Computed values

Bi2Si3O9 (P63/m); G0W0 with spin-orbit coupling; theoretical band gap Eg 5.83 eV
Bi2O2Te (I4/mmm); r²SCANh; theoretical band gap Eg 0.51 eV
FeZn2SbO6 (R3); HSE06 hybrid DFT; theoretical band gap Eg 3.66 eV
Zn3NiY3Ge2 (P-62m); r2SCAN meta-GGA; theoretical band gap Eg 0.00 eV